First-principles data

Task: estimate the RPBE result for off-center Cl on Al's site in Cu2Al3 (P-3m1) (the 1a Al site) (remark: not checked against measurements; a lower pair with a displaced host atom isn't counted; only metastable, as the same atoms are lower as a pair).
Answer: relative formation energy of Cl (most stable site = 0) under extreme Cu-rich conditions, at which a native defect forms at no energy cost 0.44 eV

Task: estimate the r²SCAN result for an added Cl atom in TiSi2 (Fddd) (having taken the site of one Si, which it pushed off, with a the shortest axis and c the longest) (remark: not checked against measurements; a lower pair with a displaced host atom isn't counted; may not be converged with the cell's size).
Answer: relative formation energy of Cl (most stable site = 0) under extreme Ti-rich conditions, at which a native defect forms at no energy cost 3.21 eV, relative formation energy of Cl (most stable site = 0) under extreme Si-rich conditions, at which a native defect forms at no energy cost 1.69 eV and ΔE_f relative to the most stable Cl site (midpoint chemical potentials) 2.29 eV